Simulation summary

Calculations on cubic (B1) AlN with 2.08% cation-site Si and 2.08% anion-site C substitution (stress-free, one quasi-random Al47SiCN47 cell) with HSE06 on r2SCAN+rVV10 geometries (remark: the same calculation in r2SCAN+rVV10 missed its lab check) yield a total energy relative to the wurtzite structure of 316.9 meV per formula unit. Calculations on an O atom (neighbours Ga at 1.79 Å (which has 4 O), Ga at 1.83 Å (4 O), Zn at 2.12 Å (5 O)) in amorphous Ga-Zn oxide (Ga:Zn = 1:5) (defect-free, quenched sample 5) with HSE06 ΔSCF on r2SCAN geometries (remark: not checked against measurements; a learned potential made the glass) yield an E_B(O 1s) − ⟨E_B(O 1s, defect-free film)⟩ of 0.33 eV. With RPBE on r2SCAN+rVV10 geometries, we obtain for a shorted capacitor of polar (Pca21) Hf0.5Zr0.5O2 (001) between Si-ended CoSi2(001) electrodes (8 cation planes thick, ordered alloy, fluorite-type CoSi2 strained to fit the film, abrupt single-domain model, polarization counted from cubic fluorite, with 1/2 N added for each outermost cation at its top interface, polarized away from the top interface) (remark: the same calculation in HSE06 missed its lab check; the electrode is strained by up to 5.1%) an electron Schottky barrier height with polarization pointing away from the interface of 1.06 eV, an electron barrier height for polarization directed toward the interface of 1.37 eV, a hole Schottky barrier height with polarization pointing away from the interface of 3.06 eV and a p-type SBH (polarization into the interface) of 2.76 eV. With HSE, we obtain for a complex of a Li-on-Al substitution and a H interstitial in 2H-AlN (charge 0, spin 1/2, about Cs symmetry, nucleus: Al with 4 N at 1.87 to 1.89 Å, 1.89 Å from the atom with the most spin, mean of 2 alike) a ²⁷Al quadrupolar coupling constant of 3.92 MHz, an electric field gradient asymmetry parameter of 0.89, a net spin within the atom's Voronoi cell of -0.002 electrons, a s-orbital spin population in the atom's PAW sphere of -0.003 electrons, a net p-electron spin within the atom's projector augmented-wave sphere of -0.005 electrons and a d-projected spin magnetization within the atom's PAW sphere of 0.004 electrons. Calculations on an O atom (neighbours Ga at 1.89 Å (which has 4 O), In at 2.16 Å (4 O), In at 2.19 Å (5 O), In at 2.44 Å (5 O); 2.53 Å from the defect) at an O vacancy holding one H (charge +1; as H on metal; the missing O was bonded to 3 In; nearest metals In at 2.1 Å, In at 2.2 Å, In at 2.6 Å, Ga at 2.7 Å and Ga at 3.2 Å) in amorphous In-Ga-Zn oxide (In:Ga:Zn = 2:1:3) with r²SCAN (remark: not checked against measurements; a learned potential made the glass; without the cell's charged background, about 0.2 eV higher per unit of positive charge; with the core hole its sign may differ) yield an initial-state chemical shift of the O 1s binding energy from its mean in the defect-free film of 0.41 eV and an O 1s binding energy shift in the initial-state approximation, relative to the same atom without the defect of 0.45 eV. With r²SCAN, we obtain for AlSb (space group F-43m) doped with 5.4×10²⁰ cm⁻³ S occupying 3.12% of the Sb sublattice (periodic array of neutral dopants, at the undoped r2SCAN+rVV10 lattice) (remark: not checked against measurements) a mean lattice strain Δa/a on cell relaxation of -0.299 %, a linear lattice strain per unit dopant concentration of -5.58 Å3 and a theoretical change in E_g due only to the lattice strain from the dopants of -0.012 eV. With r2SCAN ΔSCF on r2SCAN+rVV10 geometries, we obtain for a surface Hf atom (bonded to 5 O and F, and to C of the adsorbate; 3.3 Å below the adsorbate-free surface's top heavy atom) beside intact adsorbed AlMe3 on amorphous HfO2 surface at a coverage of 6.7 F atoms per nm² (coverage 0.84 per nm²) (remark: its lab check passed, but had no case like this; one small patch, and a learned potential made the glass; the surface is metastable, as it has a lower form; less sure for a transition metal in a compound) a Hf 4f7/2 BE shift from the substrate signal of 0.78 eV, an initial-state contribution to the Hf 4f7/2 core-level shift relative to the substrate peak of 0.79 eV and a Hf 4f7/2 core-level shift from the substrate line (final-state part only) of -0.01 eV. With r2SCAN+rVV10, we obtain for the etch step *InCl + HCl(g) → *InCl-Cl + H (on 1 P), where Cl is shared with In (HCl splitting its H-Cl bond; once the site has reacted with 1 HCl) on pristine InP(110) surface (1.47 nm² cell) (remark: not checked against measurements; the product is barely a minimum) a ΔE_rxn (separated reactants → product) of -0.77 eV. With RPBE on r2SCAN geometries, we obtain for one impact of a neutral 25 eV Ar atom on initially bare TiN(100), after 5.6 exchanges per nm² of N for O (incident along the normal, on a line that passes 1.02 Å from O at the top and 1.35 Å from Ti 0.2 Å below the top, slab at 0 K, at the moment of the greatest force on the projectile) (remark: not checked against measurements; one trajectory, not a mean) a potential energy with respect to the substrate at rest and the projectile at infinite separation of 13.00 eV. With r2SCAN+rVV10, we obtain for GaMe3 adsorbed on GaN(0001), with three F for every four top Ga atoms (coverage 0.95 per nm², intact) (remark: the slab has an unscreened polarization field; at best metastable, as a reacted form is lower in r2SCAN+rVV10; a bond of the surface opens) a Bader charge on the adsorbate (net, positive for electron loss) of 0.63 e and an E_vac(after adsorption) − E_vac(before adsorption) of -0.73 eV. With PBE0-D3(BJ)//ωB97X-D3(BJ), we obtain for the reactant-side complex (gas-phase silylation, AlCl3 + Si2Cl6 → Al(SiCl3)Cl2 + SiCl4) (singlet) (remark: not checked against measurements) a ΔH(298 K) relative to separated reactants of -34.8 kJ mol⁻¹. Calculations on GaSb (F-43m) with 6.25% of the Sb atoms replaced by Si (1.1×10²¹ cm⁻³) (periodic array of neutral dopants, at the undoped r2SCAN+rVV10 lattice, no spin-orbit coupling) with HSE06 on r2SCAN geometries (remark: not checked against measurements) yield a free holes per dopant of 1 and a theoretical E_C − E_V of the undoped host of 0.838 eV. With HSE06 on r2SCAN geometries, we obtain for an O atom (bonded to 3 Ga at 1.88 to 1.90 Å) in amorphous indium gallium oxide with an atomic In:Ga ratio of 1:5 (defect-free, quenched sample 6) (remark: such values missed their lab check; a learned potential made the glass) a ¹⁷O quadrupolar coupling constant C_Q of 6.08 MHz. Calculations on an O atom (of a hydroxyl; neighbours In at 2.15 Å (which has 6 O), In at 2.19 Å (6 O), In at 2.48 Å (6 O); H at 0.964 Å; 0.96 Å from the defect) at interstitial H (charge +1; as a hydroxyl; nearest metals In at 2.6 Å, Zn at 2.7 Å, In at 2.8 Å, Ga at 3.0 Å and In at 3.1 Å) in a-InGaZnO4 at a low density of 5.53 g/cm³ with LAK with a full core hole on r2SCAN geometries (remark: such values missed their lab check; a learned potential made the glass) yield an O K-edge XAS onset shift vs. the same atom in the defect-free structure of 1.48 eV and a centre-of-gravity shift of the O K-edge absorption spectrum with respect to the same atom in the defect-free cell of 1.17 eV. With GGA-PBEsol, we obtain for randomly placed Cu atoms on Ni sites in NiAl [Pm-3m] (25.0 per 100 lattice sites, or 50% of the Ni sites) a d_min(Cu–Cu) of 2.81 Å, a d_min(Cu–Ni) of 2.81 Å, a d_min(Cu–Al) of 2.47 Å, a d_min(Ni–Ni) of 2.86 Å, a d_min(Ni–Al) of 2.43 Å and a d_min(Al–Al) of 2.73 Å. Calculations on H2O2* → OOH* + H* on Cp-precovered Ir(111) (1.9 Cp/nm²) (1.61 nm² cell) with harmonic transition-state theory on optB88-vdW//rev-vdW-DF2 (remark: the same calculation in rev-vdW-DF2 missed its lab check on clean surfaces' barriers; the layer has a lower arrangement that the search missed; any barrier to entering the layer is left out) yield a log10 of the reactive sticking probability at 300 °C, assuming no blocking by the layer of -0.2. Calculations on the band of the bend of OH bonded to two Al (the highest in wavenumber of 3 such; one mode per cell) at the reacting site after the step O-SiMe3* + TiCl4 → O-TiCl3* + SiMe3Cl (earlier: SiMe3(NMe2) binds at O-H and loses NMe2 as HNMe2) on hydroxylated α-Al2O3(0001) with a bridging OH density of 15.3 nm⁻² (1.4 nm² cell) with rev-vdW-DF2 (remark: such values missed their lab check in r2SCAN+rVV10; the product may have lower forms) yield a harmonic wavenumber of 935 cm-1. Calculations on Sn substituting for Ga near the a-HfO2/a-InGa3Zn2O8 interface (1.2 Å into the amorphous InGa3Zn2O8 from interface 1) with r²SCAN (remark: one site in one model; one charge is only metastable; the glass itself may hold the carrier; includes a wider rearrangement of the stack; the same calculation in HSE06 missed its lab check) yield a 0/-1 trap level above the valence band edge of amorphous InGa3Zn2O8 of 2.19 eV. Calculations on La on Al's site with added H near the interface of amorphous Al2O3 on amorphous InGaZnO4 (1.1 Å into the amorphous Al2O3 from interface 1) with r²SCAN (remark: one site in one model; includes a wider rearrangement of the stack; not checked against measurements) yield an E_B, positive when bound, relative to interstitial H 5.2 Å deep in amorphous Al2O3, E_F = E_VBM of amorphous InGaZnO4 of 0.45 eV, an E_b (positive if bound) vs. interstitial H 5.2 Å into amorphous Al2O3, E_F at mid-gap of amorphous InGaZnO4 of 0.45 eV and a H binding energy relative to interstitial H 5.2 Å into a-Al2O3, positive if bound, E_F at the CBM of a-InGaZnO4 of 0.45 eV. With RPBE+D4, we obtain for O impurity at the coincidence-matched Mo(110)/bilayer-graphene heterointerface (one solute atom per 1.12 nm², matched at 16:22 surface cells, rotated by 6.2°, graphene strained by -0.1% and -2.6%) (remark: not checked against measurements; an idealized interface, with no sites tried inside the graphene; its dispersion energy is unsure; its electronic state is unsure) a segregation energy from interstitial solution in bulk molybdenum to the energetically most favourable site (negative if bound) of -3.38 eV. With r2SCAN ΔSCF on HSE06 geometries, we obtain for an N atom (bonded to 1 H at 1.03 Å and 3 Si at 1.83 to 1.93 Å; 4.6 Å from the defect's centre; 4.7 Å into the amorphous Si2N2O from the other interface) at an O vacancy (charge +2; 2.8 Å into the amorphous Si2N2O from the interface) in a stack of Si2N2O/Si(001) stack (remark: atoms' shifts narrowly missed their lab check; one small model of the interface) a change in the same atom's N 1s binding energy on introducing the defect of 2.45 eV. Calculations on rock salt Al0.67Sc0.33N with As on 2.08% of the anion sites (stress-free, one quasi-random Al32Sc16N47As cell) with r2SCAN+rVV10 yield an average effective coordination number of As of 5.7 and a mean bond length at As sites of 2.360 Å. With DD-PBE0 on HSE06 geometries, we obtain for a Bi-on-Si substitution in sinoite (Si2N2O) (charge -2, spin 1/2, about C1 symmetry, nucleus: N with 2 Si at 1.67 to 1.68 Å and 1 Bi at 2.24 Å, 2.24 Å from the atom with the most spin) (remark: this charge is never the stable one) an a_iso(¹⁴N) of 8.41 MHz, a ¹⁴N anisotropic hyperfine constant b (A∥ = a + 2b) of 1.72 MHz, a ¹⁴N nuclear quadrupole coupling constant of -2.31 MHz and a net spin within the atom's Voronoi cell of 0.041 electrons. Calculations on one NO molecule in porous organosilicate glass (SiCOH) with a CH3:Si ratio of 2:3 (Si27C18O45H54 model) (at one cell's bottleneck, centred 2.6 Å from the nearest atom of the undisturbed glass, closest contact N to H 2.72 Å) with r2SCAN on r2SCAN+rVV10 geometries (remark: not checked against measurements; the glass is a bond-switching model; the search can miss sites where the gas takes an electron or reacts; the top is approximate, as no saddle converged) yield an E_a for permeation (highest transition state on the easiest route through the glass vs. the free gas) of -0.03 eV and an E_a for diffusion (highest transition state on the easiest route through the glass vs. the most stable site) of 0.06 eV.